Computed values

[r²SCAN] rhombohedral intermetallic Nb2RuPt3 [R-3m, #166]: computed E_g = 0.0 eV
[HSE06] orthorhombic intermetallic Pt2Pd2Fe3Co3 [Pmn21, #31], SL with (m, n) = (2, 2): computed E_g = 0.0 eV
[HSE06] monoclinic Mg2ZnCdSSe3 [Cm, #8], SL with (m, n) = (2, 2): computed E_g = 2.6 eV
[HSE06] orthorhombic zirconium orthogermanate [Cmmm, #65]: computed E_g = 3.1 eV